Task: estimate the hybrid DFT (HSE06) result for O interstitial in amorphous Ga-Zn-O (Ga:Zn = 1:1) (at a site where it rests at charge 0 as a peroxide ion, with O bonded to Ga at 1.94 Å, Zn at 2.05 Å, Zn at 2.06 Å, and O bonded to Zn at 1.95 Å, Zn at 2.33 Å, Zn at 2.41 Å) (remark: a learned potential made the glass; not checked against measurements, and a related check on crystals missed; a single hole may be bound too weakly; one site in one model).
Answer: charge-state transition level (0/−1) under the CBM 1.06 eV, charge-state transition level (−1/−2) under the CBM 1.55 eV, acceptor ionization energy (0/−1) 1.50 eV and charge-state transition level (−1/−2) referenced to the VBM 1.00 eV

Task: estimate the hybrid DFT (HSE06) result for an Os-on-In substitution in bixbyite indium(III) oxide (#206) (energetically preferred configuration in each charge state) (remark: the supercell may bias an open shell's anisotropy; not checked against measurements).
Answer: biaxial strain coefficient of the defect formation energy ((001) plane, tensile positive), lowest value over all orientations, charge state +3, Fermi energy at the valence-band edge -20 meV/%, max. slope of formation energy vs. (001) biaxial tensile strain across orientational variants of the defect, q = +3, E_F = VBM 6 meV/%, minimum ∂E_form/∂ε over orientations, uniaxial tension along [110] with lateral relaxation, charge state +3, Fermi level at E_v -18 meV/% and max. dE_f/dε over orientations (uniaxial stress ∥ [110], tensile ε > 0, q = +3, E_F = E_VBM) 5 meV/%

Task: estimate the DFT (LDA) result for monoclinic Hf0.75Zr0.25O2, space group P21/c, doped with strontium (6.25% of cation sites) and containing 3.12% compensating oxygen vacancies (0 GPa, Hf23Zr7Sr2O62 quasirandom supercell, single configuration).
Answer: mean static relative permittivity at constant strain 17.9, lowest principal static κ at fixed strain 14.9, intermediate principal clamped static permittivity ε^S 18.9 and largest principal static dielectric constant at fixed strain 19.9

Q: What does PBE0-D3(BJ)//ωB97X-D3(BJ) give for the gas-phase ion-pair formation e⁻ + TaCl4I → TaCl4⁺ + I⁻ + e⁻ (remark: not checked against measurements)?
A: The minimum energy thermochemically required for the reaction at 0 K is 6.38 eV.

Task: estimate the hybrid DFT (HSE06) result for oxygen vacancy (V_O) close to the interface between amorphous HfO2 and amorphous Al2O3 (4-coordinated site (all Hf) in amorphous HfO2, 5.2 Å away from interface 2) (remark: one site in one model; shallow levels aren't counted; a lower structure may be missing).
Answer: stable charge state at the a-HfO2 VBM 2 e and charge state of lowest formation energy at the conduction band minimum of amorphous HfO2 -2 e

Q: What does transition-state theory on rev-vdW-DF2//r2SCAN+rVV10 give for tricarbonyl(cycloheptatriene)molybdenum adsorbed on a full inhibitor layer of acetic acid (bound by AcOH + OH* → C2H3O2* + H2O; 5.4 per nm²) on amorphous Al2O3 surface with an OH density of 7.2 nm⁻² (1.11 nm² surface unit cell) (remark: not checked against measurements; one patch of a glass that a learned potential made; the reference layer relaxed to a lower form; the slab has a lower form; with estimated vibrations)?
A: The common logarithm of k_des in s⁻¹ for the molecularly adsorbed species leaving intact at 150 °C is 12.3.

Q: What does r2SCAN+rVV10 give for Pca21-phase HfO2 with V on 12.5% and vacancies on 3.12% of the cation sites, the vacancies compensating the dopant charge (zero stress, single Hf27V4O64 SQS cell, homogeneous polarization switching with polar and spacer layers interchanged)?
A: The mean anion–cation relative displacement is 0.484 Å and the path-averaged Z* per anion is -1.91 e.

Task: estimate the HSE06 on r2SCAN geometries result for an O atom (bonded to 1 Ga and 2 Zn at 1.83 to 2.04 Å) in a-InGaZnO (In:Ga:Zn = 4:2:3) (undefected host, quenched structure no. 5) (remark: such values missed their lab check; a learned potential made the glass).
Answer: C_Q (e²qQ/h) of ¹⁷O -4.48 MHz

Q: What does r2SCAN+rVV10//rev-vdW-DF2 give for the reaction RhF6(g) + 3 chd(g) → Rh(s) + 3 C6H6(g) + 6 HF(g) (chd: 1,3-cyclohexadiene) (remark: this method missed its lab check, putting depositions too far uphill)?
A: The ΔE_el for the reaction is -7.69 eV, the thermodynamic driving force as ΔG of reaction at 200 °C, each gas at 1 bar is -11.10 eV, the thermodynamic driving force as ΔG of reaction at 300 °C, each gas at 1 bar is -11.76 eV and the thermodynamic driving force as ΔG of reaction at 400 °C, each gas at 1 bar is -12.43 eV.

Q: What does HSE06 on r2SCAN geometries give for the 108 O atoms in Ga2O3 (amorphous) (undefected host, quenched structure no. 4) (remark: such values missed their lab check; a learned potential made the glass)?
A: The mean absolute ¹⁷O quadrupolar coupling constant C_Q over all sites is 5.33 MHz, the average absolute ¹⁷O NQCC (C_Q) across the 97 sites bonded to 3 metal cations is 5.59 MHz and the average absolute ¹⁷O NQCC (C_Q) across the 9 sites bonded to 4 metal cations is 2.63 MHz.

Q: What does r2SCAN-D4//ωB97X-D3(BJ) give for the gas-phase dissociative electron attachment e⁻ + IrCp(chd) → IrCp⁻ + chd (chd: 1,3-cyclohexadiene) (remark: not checked against measurements)?
A: The minimum energy thermochemically required for the reaction at 0 K is 3.62 eV.

Task: estimate the ωB97M-V/SMD//B3LYP-D4 with no outer waters and a literature proton hydration energy result for the reaction [Co(C4H5O6)(H2O)4]⁺ ⇌ [Co(C4H4O6)(H2O)3] + H2O + H⁺ in aqueous solution (ligand, in any protonation state: L-tartrate) (remark: this method missed its lab check; the method's mean absolute error on like measurements is 4.1 log units).
Answer: pKa value at 25 °C -2.2 and Δ_rG° at 25 °C -12.5 kJ mol⁻¹

Q: What does HISS give for interstitial O in amorphous InGaZnO4 (at a site where it rests at charge 0 as a peroxide ion, with O bonded to Ga at 1.94 Å, In at 2.21 Å, and O bonded to In at 2.10 Å, Zn at 2.17 Å, Fermi level at the conduction band minimum, against ½O2) (remark: a learned potential made the glass; not checked against measurements, and a related check on crystals missed; a single hole may be bound too weakly; one site in one model)?
A: The E_f (q = -1) is -0.27 eV.

Q: What does r2SCAN molecular dynamics give for one impact of a neutral 15 eV He atom on bare W(100) (incident along the normal, on a line that passes 1.45 Å from W at the top and 1.70 Å from W at the top, slab at 0 K, depths below the host's highest atom, negative above it) (remark: one trajectory, not a mean)?
A: The instantaneous projectile kinetic energy (t = 17 fs) is 1.25 eV, the instantaneous projectile kinetic energy (t = 18.9 fs) is 3.94 eV, the instantaneous projectile kinetic energy (t = 27.5 fs) is 8.78 eV, the instantaneous projectile kinetic energy (t = 33.5 fs) is 10.96 eV, the instantaneous projectile kinetic energy (t = 41.7 fs) is 12.20 eV and the instantaneous projectile kinetic energy (t = 47 fs) is 12.26 eV.

Q: What does transition-state theory on optB88-vdW//r2SCAN+rVV10 (no better than guessing on published processes) give for the initial uptake of isopropoxodimethylaluminium after the inhibitor bis(dimethylamino)dimethylsilane (100 Pa; a full layer wherever it stays) on pristine Cu(111) compared to a-SiO2 with a surface OH density of 4.1 per nm² (gas-phase precursor at a pressure of 10 Pa) (remark: r2SCAN+rVV10 missed its lab check on sticking probabilities; first steps on ideal surfaces, not a film's selectivity; one patch of a glass that a learned potential made; the reference surface relaxed to a lower form; the slab has a lower form; this approach missed its lab check on selectivity; uptake on Cu(111) may be too high; uptake on SiO2 is rough)?
A: The decadic logarithm of the uptake rate ratio r(Cu(111))/r(SiO2) at 150 °C is 0.0 and the decadic logarithm of the uptake rate ratio r(Cu(111))/r(SiO2) at 250 °C is 0.1.

Task: estimate the rev-vdW-DF2 result for solid Ir(C8H8)(C5H5) (C8H8 has SMILES C1=CC=CC=CC=C1) (molecular crystal, P21/c symmetry, primitive-cell Z = 4, hypothetical structure with the Co analogue as template).
Answer: D_calc 2.393 g/cc and unit-cell length along the unique axis 7.647 Å

Q: What does transition-state theory on ωB97M-V//PBE0-D3(BJ) give for the gas-phase reaction Ta(NtBu)(NMe2)3 + H2 → Ta(NtBu)H(NMe2)2 + HNMe2 (remark: not checked against measurements)?
A: The log10 of the rate per molecule in s⁻¹ at a co-reactant partial pressure of 100 Pa and 200 °C is -8.0, the log10 of the rate per molecule in s⁻¹ at a co-reactant partial pressure of 100 Pa and 300 °C is -5.8 and the log10 of the rate per molecule in s⁻¹ at a co-reactant partial pressure of 100 Pa and 400 °C is -4.4.

Task: estimate the r2SCAN+rVV10 result for a surface N atom (bonded to 5 Ta, and to Si of the adsorbate; 0.4 Å below the adsorbate-free surface's top heavy atom) beside reacted SiH4 (split into SiH2 (on N and Ta) and 2 × H (on Ta)) on distorted, bare (100) slab of cubic TaN (θ = 0.65 nm⁻²) (remark: the thin slab distorts; the surface is metastable, as it has a lower form; other products may be lower).
Answer: shortest N-Ta bond distance 2.28 Å, longest N-Ta bond distance 2.31 Å and bond length between surface N and adsorbate Si 1.86 Å

Q: What does DFT (r2SCAN) give for ZnO:Sc (P63mc, [Sc] = 2.6×10²¹ cm⁻³, 6.25% of Zn sites) (periodic dopants in charge state q = 0, undoped lattice parameters from r2SCAN) (remark: the same calculation in HSE06 missed its lab check)?
A: The relative change in optical effective mass due to spin-orbit coupling for the undoped host with rigid bands at the same electron density is 0.0 %.

Task: estimate the HSE06-D3//r2SCAN+rVV10 result for NH3 adsorbed on amorphous SiO2 with 4.1 OH per nm² (coverage 0.69 per nm², intact) (remark: the same calculation in r2SCAN+rVV10 missed its lab check; one small patch, and a learned potential made the glass; the surface is metastable, as it has a lower form).
Answer: binding energy to the surface (negative if bound) -0.90 eV

Task: estimate the r2SCAN on r2SCAN+rVV10 geometries result for a surface O atom (bonded to H and 2 Hf, and to Mo of the adsorbate; donating an H bond to O; 0.5 Å below the adsorbate-free surface's top heavy atom) beside the adsorbed product of the step Mo(CO)6 → Mo(CO)5* + CO on hydroxylated m-HfO2(-111) with terminal and bridging OH coverages of 2.3 and 2.3 nm⁻² (θ = 0.76 nm⁻²) (remark: the product may have lower forms).
Answer: atoms-in-molecules (AIM) charge on O in the ground state -1.38 e and final-state Bader charge of O, including the core-hole charge -0.86 e

Task: estimate the r2SCAN+rVV10//rev-vdW-DF2 result for Si2Cl6* dissociation to SiCl2SiCl3* + Cl* on the NiSi(111) surface exposing both Ni and Si (remark: the same calculation in rev-vdW-DF2 missed its lab check).
Answer: forward activation barrier from the adsorbed reactant 0.53 eV and apparent activation energy relative to the gas-phase reactant -0.05 eV

Q: What does r2SCAN+rVV10 give for the etch step (*NH)2(*O)Si(OH) + HF(g) + NH3(g) → (*NH)(*O)SiF(OH) + *NH2 + NH3(g) (HF breaking the Si-N back bond, with NH3 as the proton's relay) on amorphous Si2N2O surface with 1.7 NH2/nm², 3.4 OH/nm² and 3.4 NH/nm² (Si site, starting coordination 2 O (1.62, 1.66 Å) + 2 N (1.70, 1.73 Å), rupture of the 1.73 Å bond, lateral cell area 1.18 nm²) (remark: one patch of a glass that a learned potential made; one site of one small amorphous model; the surface is metastable, as it has a lower form)?
A: The position of the slab's highest filled level prior to reaction, with the vacuum level set to zero is -5.58 eV, the lowest unoccupied orbital energy of the initial slab on the absolute vacuum scale is -1.15 eV, the dipole change Δμ per cell along the outward surface normal (TS minus starting surface) is 0.31 e Å and the Hirshfeld partial charge on the reacting silicon in the transition state is 0.48 e.

Task: estimate the r2SCAN-D4/SMD//B3LYP-D4 result for HF-facilitated water attack on cluster-modeled SiO2 (Si(OH)2F-OSi(OH)3) with Si-O bond rupture in an aqueous medium (with 3 extra explicit water molecules and 1 M etchant, via an associative route) (remark: this method missed its lab check).
Answer: Gibbs free energy barrier at 25 °C (largest rise from the reactants or any preceding minimum) 65.9 kJ mol⁻¹ and common logarithm of the transition-state theory (TST) rate per bond per second in 1 molar etchant at 25 °C 1.2